First-principles data

AlAu in P21/m, (V_Al + N_i) complex, vacant Al 2e position, closest neighbor Au 2.61 Å away, monoclinic angle β = 92°
functional: LAK + defect scattering theory
remark: not checked against measurements; a host atom left its site as it relaxed; may depend on the cell's size; only metastable, as the same atoms are lower as a pair
isotropic average of the dilute-limit defect resistivity per at.%: 34.2 μΩ cm per at.%

AlCu in C2/m, off-center substitutional N at the Cu site, Cu(4i) site with dNN = 2.38 Å (to Al), cell angle β = 125°
functional: r²SCAN + defect scattering theory
remark: not checked against measurements; another form may be the real one; another form has nearly the same energy
isotropic average of the dilute-limit defect resistivity per at.%: 19.9 μΩ cm per at.%
a-axis residual resistivity per atomic percent in the dilute limit: 26.9 μΩ cm per at.%
b-axis residual resistivity per atomic percent in the dilute limit: 15.5 μΩ cm per at.%
c-axis residual resistivity per atomic percent in the dilute limit: 17.7 μΩ cm per at.%